DFT results

formula	case	method	remark	result
aminated monoclinic HfO2(001), with 3.8 bridging NH2 and 3.8 bridging OH per nm²	reaction N-H* + MoCl5 → N-MoCl4* + HCl, 1.06 nm² cell	r2SCAN+rVV10	this method missed its lab check on barriers; other bonds change too; the slab has a lower form	TS energy relative to separated reactants -1.04 eV
TiN(111), with a full layer of O in the places of the next N, and H on one O in three, carrying the product of O-H* + CoCp(CO)2 → O-Co(CO)2* + CpH	reaction Co(CO)2* + H2 → CoH(CO)2* + H* (with that H on an atom that held the fragment), 0.93 nm² surface unit cell	rev-vdW-DF2//r2SCAN+rVV10	not checked against measurements; the precursor's own reaction is doubtful	TS energy relative to separated reactants 0.35 eV; ΔEr for forming the adsorbed products from the non-interacting reactants 0.31 eV